According to r2SCAN and r2SCAN+rVV10, the cesium erbium sulfide CsErS2 (P6_3/mmc, hexagonal) has an ion-clamped dielectric constant of 4.68, an ionic permittivity of 6.51, an index of refraction of 2.16, a birefringence δ of 0.112, a reflectance in the transparent region below the gap of 0.135 and an electronic polarisability of 14.7 Å³ per formula unit.

At the HSE level, KAuS (Cmcm) shows an ion-clamped dielectric constant of 4.32, an index of refraction of 2.08, a birefringence δ of 0.478, a reflectance in the transparent region below the gap of 0.123 and an electronic polarisability of 9.88 Å³ per formula unit.

Measurements on LiCaAlF6 (P-31c) find a refractive index of 1.39 (trigonal, single crystal, average index). According to HSE, LiCAF (P-31c, trigonal) has an ion-clamped dielectric constant of 1.95, an index of refraction of 1.39, a birefringence δ of 0.001, a reflectance in the transparent region below the gap of 0.027 and an electronic polarisability of 5.95 Å³ per formula unit.

According to HSE, the manganese palladium oxide MnPd3O8 (R-3m, rhombohedral) has an ion-clamped dielectric constant of 6.99, an index of refraction of 2.64, a birefringence δ of 0.208, a reflectance in the transparent region below the gap of 0.203 and an electronic polarisability of 23.8 Å³ per formula unit.

According to r²SCAN, stannite silver zinc tin sulfide has an ion-clamped dielectric constant of 6.91, an ionic permittivity of 2.87, an index of refraction of 2.63, a birefringence δ of 0.059, a reflectance in the transparent region below the gap of 0.202 and an electronic polarisability of 29.0 Å³ per formula unit.

Experiment gives RbAlSiO4 (Pna21) a refractive index of 1.526 (at 589 nm, along c). According to r²SCAN, RbAlSiO4 (Pna21) has an ion-clamped dielectric constant of 2.39, an ionic permittivity of 4.76, an index of refraction of 1.54, a birefringence δ of 0.005, a reflectance in the transparent region below the gap of 0.046 and an electronic polarisability of 8.10 Å³ per formula unit.

At the r2SCAN+U and HSE06 level, the aluminum vanadium molybdenum oxide AlVMoO6 (P4_2nm, tetragonal) shows an ion-clamped dielectric constant of 6.14, an ionic permittivity of 48.6, an index of refraction of 2.48, a birefringence δ of 0.090, a reflectance in the transparent region below the gap of 0.180 and an electronic polarisability of 13.5 Å³ per formula unit.

At the r2SCAN and r2SCAN+rVV10 level, HgAsP (R3m) shows an ion-clamped dielectric constant of 13.4, an ionic permittivity of 0.39, an index of refraction of 3.65, a birefringence δ of 0.592, a reflectance in the transparent region below the gap of 0.325 and an electronic polarisability of 14.2 Å³ per formula unit.

When AgAlSe2 (chalcopyrite, I-42d) is measured, the refractive index is 2.47. According to HSE, silver aluminum selenide (P4_2/m, tetragonal) has an ion-clamped dielectric constant of 4.53, an index of refraction of 2.13, a birefringence δ of 0.159, a reflectance in the transparent region below the gap of 0.130 and an electronic polarisability of 14.6 Å³ per formula unit.

At the HSE level, B5CuLuO10 (Ibam, orthorhombic) shows an ion-clamped dielectric constant of 2.99, an index of refraction of 1.73, a birefringence δ of 0.132, a reflectance in the transparent region below the gap of 0.071 and an electronic polarisability of 15.7 Å³ per formula unit.

According to HSE, B2Ba2ClGdO6 (P2_1/m, monoclinic) has an ion-clamped dielectric constant of 3.03, an index of refraction of 1.74, a birefringence δ of 0.087, a reflectance in the transparent region below the gap of 0.073 and an electronic polarisability of 18.9 Å³ per formula unit.

At the HSE level, SrLa2Te4 (Cmcm) shows an ion-clamped dielectric constant of 6.98, an index of refraction of 2.64, a birefringence δ of 0.053, a reflectance in the transparent region below the gap of 0.203 and an electronic polarisability of 42.4 Å³ per formula unit.